Calculated properties

According to r²SCAN, the V-Ni compound V4Ni5 (No. 139) has a lattice parameter a of 7.905 Å and a c-axis length of 3.320 Å.
According to PBEsol, a substitutional Zn impurity at the Cu site (Zn_{Cu}) (8-fold site) in copper iron antimonide (CuFeSb) (No. 160) (1 in 8) has a lattice parameter a of 4.082 Å, a c-axis length of 19.93 Å, a mean distance between the dopant and its 8 nearest neighbours of 2.742 Å and a relative change in mean atomic volume of 1.441 %.
When TlCNS (Pbcm) is measured, the density is 4.96 g/cm³. According to r²SCAN, TlCNS (No. 57) has a lattice parameter a of 6.809 Å, a lattice parameter b of 6.766 Å, a c-axis length of 7.500 Å, a density of 5.045 g/cc, a mean nearest-neighbor separation of 1.761 Å and a shortest interatomic distance of 1.187 Å.
According to r²SCAN, Cd substituting for Al (4-fold site) in SrAl (Cmcm) (1 in 16) has a lattice parameter a of 10.03 Å, a lattice parameter b of 8.140 Å, a c-axis length of 5.899 Å, a mean distance between the dopant and its 4 nearest neighbours of 2.920 Å and a relative change in mean atomic volume of 0.848 %.
At the HSE06 level, YLu2ScO6 (R3) shows a lattice parameter a of 5.597 Å and a c-axis length of 14.76 Å.
At the r²SCAN level, a substitutional La impurity at the Y site (La_{Y}) in Y-Ni-Zn compound YNi3Zn2 (No. 65) (1 in 6) shows a lattice parameter a of 5.065 Å, a lattice parameter b of 8.508 Å, a c-axis length of 4.030 Å, a mean distance between the dopant and its 18 nearest neighbours of 3.123 Å and a relative change in mean atomic volume of 0.980 %.
According to r²SCAN, ZnHg2STe2 (No. 156) has a lattice parameter a of 4.391 Å, a c-axis length of 10.74 Å, a density of 6.982 g/cc, a mean nearest-neighbor separation of 2.590 Å and a shortest interatomic distance of 2.313 Å.
According to PBEsol, FrLiHgSe2 (I-4m2) has a lattice parameter a of 4.379 Å, a c-axis length of 14.70 Å, a density of 6.932 g/cc, a mean nearest-neighbor separation of 2.897 Å and a Hg–neighbour distance averaged over the 4 closest atoms of 2.683 Å.